The reaction Br* + H* → HBr(g) (recombinative desorption) at the two atoms of one dimer (Si-Br and Si-H) on otherwise H-covered 2×1 surface of 3C-SiC(001) (1.52 nm² slab cell) was studied in HSE06-D3(BJ)//r²SCAN+rVV10 (remark: not checked against measurements), where its reaction energy including product desorption equals 4.16 eV.
The recoil ejection of HCl from the surface of rearranged form of bare monoclinic HfO2(001), then modified (added HCl: 8.5 per nm²) (outward-normal kick to the whole HCl, not covalently bound to the surface, Cl topmost, 1.06 nm² surface cell at 0 K) was studied in PBEsol on r²SCAN geometries (remark: not checked against measurements), where its neutral HCl removal energy at frozen geometry equals 0.15 eV.
Within DFT (r2SCAN), a copper dopant on a germanium site in rutile germanium dioxide (net spin moment: 2 μB for charge -1, 1 μB for charge -2) (remark: such values missed their lab check) is found to have a structural relaxation energy of the q = -1 state from the atomic positions of the q = -2 state of 0.75 eV, a dimensionless Huang–Rhys coupling constant S for the defect relaxing in charge state -1 from its charge -2 geometry of 11, an effective vibrational energy ħΩ of the charge -1 state along the -1/-2 configuration coordinate of 59 meV, a structural relaxation energy of the q = -2 state from the atomic positions of the q = -1 state of 0.75 eV, a dimensionless Huang–Rhys coupling constant S for the defect relaxing in charge state -2 from its charge -1 geometry of 11 and an effective vibrational energy ħΩ of the charge -2 state along the -1/-2 configuration coordinate of 59 meV.
the elementary step SiHCl₃* → SiHCl₂* + Cl* on tetragonal WSi₂(112) (Si termination) with N(CH₃)₂ pre-adsorbed at 4.0 per nm² (simulation cell of 1.24 nm² in the surface plane) was studied in harmonic transition-state theory on rev-vdW-DF2 (remark: this method missed its lab check on clean surfaces' barriers; the barrier may be too low, as DFT didn't follow the whole path), where its log10(k1/s⁻¹), forward step, T = 200 °C equals 2.9, its log10(k1/s⁻¹), forward step, T = 300 °C equals 4.7, its log10(k1/s⁻¹), forward step, T = 400 °C equals 6.0, its log10 of the reverse rate constant in s⁻¹ at 300 °C, per site at unit coverages equals -0.1 and its base-10 logarithm of the reaction probability per incident gas molecule at 300 °C, if not blocked by the layer equals -8.4.
Ir(acac)(CO)2 adsorbed on Ir(111) precovered with 5.6 NH per nm² (1.61 nm² cell, acac: acetylacetonate) was studied in r²SCAN+rVV10//rev-vdW-DF2 (remark: the same calculation in rev-vdW-DF2 missed its lab check on clean surfaces; the layer has a lower arrangement that the search missed; the search may have missed a lower arrangement of the layer), where its ΔE_ads (negative for stable adsorption) equals -2.96 eV.
the (11-20) 180° domain wall in R3c LiNbO₃ (Y wall, -2% biaxial strain perpendicular to the polar axis) was studied in DFT (PBEsol), where its width 2ξ of the hyperbolic-tangent domain wall profile equals 2.5 Å.
the reaction Al(CH3)(Cp)* → Al(Cp)* + CH3* on Al-terminated NiAl(100) was studied in r²SCAN+rVV10//rev-vdW-DF2 (remark: this method puts whole depositions too far uphill; an adsorbate's ring lies on the surface, and has nearly left its metal), where its ΔE_rxn (species adsorbed separately) equals -0.47 eV.
the aqueous cleavage of the Si-Si bond of SiF3-SiH2OH (a cluster model of silicon) by HF2⁻ (3 further explicit waters, etchant at 1 mol/L, associative path) was studied in LC-ωPBE-D3(BJ)/SMD//B3LYP-D4 (remark: this method missed its lab check), where its overall free-energy barrier ΔG‡ (25 °C, largest climb from the reactants or any earlier minimum) equals 77.6 kJ/mol and its log10 of the per-bond transition state theory rate in s⁻¹ at 25 °C in 1 M etchant equals -0.8.
Within rev-vdW-DF2, H in place of one Si atom 3.3 Å below the Ni/Si-terminated NiSi(010) surface (axes b < a < c, H sits at the side of the vacancy, whose formation is included) (remark: this method missed its lab check on pure metals) is found to have a replacement energy of Si by H, with ½ H₂(g) as the H source and solid Si as the Si reservoir of 1.64 eV and a solute segregation energy (zero at the corresponding site 5.0 Å deep, negative where this site is more stable) of 0.07 eV.
A phosphorus–phosphorus defect pair (P_Si–P_Si) in quartz (silica) in P3₂21, #154 (total spin moment of 1 μB in the -1 charge state and 0 μB in the -2 charge state, with a metastable structure in the -2 charge state) was studied in HISS (remark: one charge is never the lowest (negative U); it has rearranged away from the named sites; one vibration describes it poorly; such barriers missed their lab check, and real ones can be far lower), where its classical activation energy for electron capture at charge -1, from the CC diagram equals 0.16 eV, its nonradiative electron capture barrier in the Marcus approximation, charge state -1 before capture equals 0.07 eV and its Marcus activation energy for hole capture by the defect in charge state -2 equals 2.06 eV.
A Ga atom (neighbours O at 1.78, 1.82 and 1.83 Å; nearest metal Zn at 2.65 Å; 1.9 Å from the defect) at an O vacancy with one H 4.2 Å away (charge 0; as H on metal; the missing O was bonded to 2 In and 1 Ga; the metals nearest to the vacant site are Ga at 1.9 Å, Zn at 1.9 Å, Zn at 2.3 Å, In at 3.1 Å and Ga at 3.8 Å) in a-InGaZnO (In:Ga:Zn = 1:3:2) was studied in HSE06 on r²SCAN geometries (remark: not checked against measurements; a learned potential made the glass; this method's Ga and In couplings were 30 to 70% too small in two measured radicals; the isotropic part lacks core polarization; this form is never the stable one in HSE06), where its Ga-69 isotropic HFCC equals 629 MHz, its ⁶⁹Ga principal hyperfine coupling (smallest in magnitude) equals 585 MHz, its ⁶⁹Ga HFC tensor principal value of intermediate magnitude equals 588 MHz and its principal ⁶⁹Ga hyperfine coupling constant of largest magnitude equals 713 MHz.
Within hybrid DFT (HSE06), an N atom (bonded to 3 Ga at 1.84 to 1.85 Å; 2.1 Å from the defect's centre; 6.1 Å into the GaN from the interface at the N face (000-1) of GaN) at a Ga vacancy (charge -3; 6.1 Å into the GaN from the interface at the Ga face (0001) of GaN) in a stack of Al₂O₃/GaN(0001) (remark: one small model of the interface; the glass has partly ordered) is found to have a ground-state IAO charge of N of -0.92 e.